| Formula | Symmetry | Case | Functional | Remark | Result |
|---|---|---|---|---|---|
| Ba3AlO | Pm-3m | (100) surface, ending in half a plane of Ba2O over BaAl | r2SCAN+rVV10 | - | tensile surface stress τ averaged over in-plane directions 0.9 N/m |
| beta-niobium(V) oxynitride | - | interstitial niobium (Nbᵢ) | HSE06 hybrid DFT | further charges may be stable | charge-state transition level (5+/4+) referenced to the VBM 1.02 eV; charge-state transition level (5+/4+) under the CBM 1.74 eV; charge-state transition level (4+/3+) referenced to the VBM 1.24 eV; charge-state transition level (4+/3+) under the CBM 1.52 eV; charge-state transition level (3+/2+) referenced to the VBM 1.85 eV; charge-state transition level (3+/2+) under the CBM 0.91 eV |
| Ag₂Al₂Se₃S | C2 | nitrogen substitutional on selenium (NSe), Wyckoff 4c, x = 0.25, y = 0.73, z = 0.72 | r2SCAN with HSE06 band edges | further charges may be stable | charge-state transition level (0/−) referenced to the VBM 0.55 eV; charge-state transition level (0/−) under the CBM 1.95 eV |
| Hg₃ZnS₄ | P4̄3m | vacant sulfur site (VS) | HSE06 hybrid DFT | further charges may be stable | charge-state transition level (2+/0) referenced to the VBM 0.95 eV; charge-state transition level (2+/0) under the CBM 0.10 eV |
| quartz (silicon(IV) oxide) | P3₂21 | sulfur-hydrogen pair (S_{O}–Hᵢ) | PBE0 | - | charge-state transition level (+/−) referenced to the VBM 5.42 eV |
| Magnéli phase tetravanadium heptoxide | - | neutral vacant vanadium site (Va_{V}), 2i, frac. coords. 0.19 0.1 0.26, μ_V at the V-rich limit | r2SCAN+U | - | energy of formation 4.2 eV |
| WMoF₆ (011̄2) surface | R3̄ | outermost layer 2 F, subsurface 2 F and WMo, from the bulk band edges | r2SCAN+U | - | CBM depth below vacuum 4.5 eV |
| zirconium disulphide (ZrS₂) | R3̄m | aluminum substitutional on zirconium (AlZr) | HSE06 hybrid DFT | - | charge-state transition level (+/−) referenced to the VBM 0.42 eV; charge-state transition level (+/−) under the CBM 1.21 eV |
| elemental silicon (Si) | - | diffusion of silicon-site arsenic via silicon vacancies, 1- charge state, unpaired electrons: 2 | r2SCAN meta-GGA | If the spin changes on the way, to 0 unpaired electrons, the barrier in r2SCAN could be as low as 1.15 eV; If the spin changes on the way, to 0 unpaired electrons, the barrier in HSE06 could be as low as 1.19 eV; this method missed its lab check | barrier to long-range migration in 3D 1.35 eV |
| CaB4S7 | Pmn21 | B vacancy, site 4b at 0.25 0.17 0.39 | r2SCAN with HSE06 band edges | further charges may be stable | PL band width W(300 K) for electron capture by the -2 state 0.40 eV |
| C11b moly disilicide | - | dilute boron substitutional on silicon (BSi) | r2SCAN meta-GGA | with a chemical potential of -0.55 eV for the replaced atom | enthalpy of solution from the pure element 1.14 eV |
| TiNbO₄ (100) surface | I4₁md | outermost layer O, subsurface TiNbO₂ | r2SCAN+U | - | occupied surface-state energy referenced to the valence band top 0.39 eV; tensile surface stress τ averaged over in-plane directions 1.0 N/m |